First-principles data

LAK predicts that Pb4SnTe5 (space group R-3m) has a theoretical widest gap near the Fermi level of 0.985 eV and a theoretical gap between filled and empty levels of 0.985 eV. As measured, Pb0.8Sn0.2Te (alloy, Fm-3m) has a band gap of 0.21 eV (300 K, p-type, electrolyte contact, near-surface region, capacitance-voltage extrapolation). GGA-PBEsol gives a (001)-oriented rock-salt hafnium carbide surface (11.6 Å thick film) a work function of 4.3 eV. In experiments on HfC (Fm-3m), the work function is 3.4 eV.